Q: What does PBEsol give for Hf₄TaW₃Si₄ in No. 121 (-1.5% biaxial strain in the (001) plane) (remark: doubtful)?
A: The average DOS within approximately ±0.4 eV of the Fermi level is 0.462 states/eV per atom.

Q: What does r²SCAN give for V₄NiPd in No. 10?
A: The average DOS within approximately ±0.4 eV of the Fermi level is 1.014 states/eV per atom, the highest zone-center phonon frequency of the computed cell is 312.1 cm^-1 and the enthalpy of mixing ΔH_mix from the Fmmm end members V₂Pd and V₂Ni is 4.259 meV/atom.

Task: estimate the optB86b-vdW result for Mg₆Ti₂NbPb₃ in No. 12.
Answer: average DOS within approximately ±0.4 eV of the Fermi level 0.713 states/eV per atom

Task: estimate the optB86b-vdW result for PtNi₅ in No. 10.
Answer: average DOS within approximately ±0.4 eV of the Fermi level 1.566 states/eV per atom, spin polarization near E_F -52.57 % and largest single-site spin moment (m_max) 0.649 μB

Q: What does rVV10 give for Ta₂NbS₆ in No. 8?
A: The average DOS within approximately ±0.4 eV of the Fermi level is 0.681 states/eV per atom, the isotropic shear modulus μ (Hill approximation) is 28.12 GPa, the E_VRH is 71.76 GPa, the highest zone-center phonon frequency of the computed cell is 381.1 cm^-1, the enthalpy of mixing ΔH_mix from the R3m end members TaS₂ and NbS₂ is -1.083 meV/atom and the Voigt-Reuss-Hill Poisson ratio ν_VRH is 0.276.

Q: What does r²SCAN give for Mg₂YIn₅O₂ in No. 139?
A: The average DOS within approximately ±0.4 eV of the Fermi level is 0.391 states/eV per atom and the highest zone-center phonon frequency of the computed cell is 458.8 cm^-1.

Q: What does r²SCAN give for MnRu₂Bi in No. 71?
A: The average DOS within approximately ±0.4 eV of the Fermi level is 0.633 states/eV per atom, the spin polarization near E_F is 74.61 % and the largest single-site spin moment (m_max) is 3.933 μB.

Task: estimate the r²SCAN result for ZrPdPt₇ in No. 42.
Answer: average DOS within approximately ±0.4 eV of the Fermi level 0.804 states/eV per atom, highest zone-center phonon frequency of the computed cell 205.7 cm^-1 and enthalpy of mixing ΔH_mix from the I4/mmm end members ZrPt₈ and ZrPd₈ -10.71 meV/atom

Q: What does PBEsol give for Zr₃ScSb₂ in No. 115?
A: The average DOS within approximately ±0.4 eV of the Fermi level is 0.785 states/eV per atom, the highest zone-center phonon frequency of the computed cell is 288.0 cm^-1 and the enthalpy of mixing ΔH_mix from the P4/nmm end members Sc₂Sb and Zr₂Sb is 46.88 meV/atom.

Q: What does vdW-DF give for In₅AlN₅As in No. 156?
A: The average DOS within approximately ±0.4 eV of the Fermi level is 0.114 states/eV per atom.

Q: What does r2SCAN-L give for CdSbAs in R3m?
A: The average DOS within approximately ±0.4 eV of the Fermi level is 0.393 states/eV per atom.

Q: What does LDA give for Pb4Hg2Se5Te in P-3m1?
A: The average DOS within approximately ±0.4 eV of the Fermi level is 0.237 states/eV per atom.

Task: estimate the PBEsol result for TiZn in P4/mmm.
Answer: average DOS within approximately ±0.4 eV of the Fermi level 1.007 states/eV per atom, largest single-site spin moment (m_max) 0.000 μB and spin polarization near E_F -3.51 %

Q: What does HSE06 give for antiperovskite Cr₃PtN?
A: The average DOS within approximately ±0.4 eV of the Fermi level is 0.592 states/eV per atom and the highest zone-center phonon frequency of the computed cell is 723.2 cm^-1.

Task: estimate the PBEsol result for Sc₃AlN in No. 221.
Answer: average DOS within approximately ±0.4 eV of the Fermi level 0.442 states/eV per atom and highest zone-center phonon frequency of the computed cell 516.2 cm^-1

Q: What does HSEsol give for Ti₈Fe₃Ni in No. 89 (on the lattice of Zr8Fe3Ni)?
A: The average DOS within approximately ±0.4 eV of the Fermi level is 0.791 states/eV per atom.

Q: What does r2SCAN+D3(BJ) give for Pt₂S₂SeTe in No. 6?
A: The average DOS within approximately ±0.4 eV of the Fermi level is 0.221 states/eV per atom.

Task: estimate the HSE06 result for ScBN2 in P2/m.
Answer: average DOS within approximately ±0.4 eV of the Fermi level 0.084 states/eV per atom

Q: What does SG4 give for HfRh2Ga in Immm?
A: The average DOS within approximately ±0.4 eV of the Fermi level is 0.285 states/eV per atom.

Task: estimate the r²SCAN result for Ta₄Al₃GaB₄ in No. 8.
Answer: average DOS within approximately ±0.4 eV of the Fermi level 0.322 states/eV per atom, highest zone-center phonon frequency of the computed cell 803.7 cm^-1 and enthalpy of mixing ΔH_mix from the Cmcm end members TaAlB and TaGaB -0.298 meV/atom

Task: estimate the r²SCAN result for Ti₄B₃C in No. 8.
Answer: average DOS within approximately ±0.4 eV of the Fermi level 0.443 states/eV per atom and highest zone-center phonon frequency of the computed cell 755.6 cm^-1

Q: What does BEEF-vdW give for ZrRu₆Si₄ in No. 187?
A: The average DOS within approximately ±0.4 eV of the Fermi level is 0.901 states/eV per atom.

Q: What does LAK give for Cr₂IrRh in No. 123?
A: The average DOS within approximately ±0.4 eV of the Fermi level is 0.909 states/eV per atom.

Task: estimate the PBEsol result for NbB₄ in No. 12 (remark: doubtful: it relaxed to a cell whose proportions differ from the given one's by over 8%).
Answer: average DOS within approximately ±0.4 eV of the Fermi level 0.280 states/eV per atom and highest zone-center phonon frequency of the computed cell 815.5 cm^-1